First-principles data

Q: What does PET-OMat-S (machine-learned potential) give for a neutral cobalt-site vacancy (V(Co)) (next to 5 Co and 6 Si) in hexagonal Co₃Si₂ [P6̄m2, no. 187] (30-site supercell, μ_Co at the Co-rich limit)?
A: The E_f is 1.31 eV.

Q: What does PET-OMAD-S (machine-learned potential) give for a neutral iridium antisite on the indium site (Ir(In)) in tetragonal InIr₂Sr₂Si [P4mm, no. 99] (24-atom supercell, referenced to the pure elements)?
A: The E_f is 1.42 eV.